DFT results

## RhPt2Zn intermetallic [Cmmm], neutral Zn antisite on the Pt site, 32-atom host supercell
r2SCAN+SOC results
density of electronic states g(E) within roughly 0.4 eV on either side of the Fermi level: 0.701 states/eV per atom

## Mg2AgAuO4 [Cmmm]
revTPSS results
remark: doubtful: it includes the strain energy of another functional's geometry
formation enthalpy: -1.3 eV/atom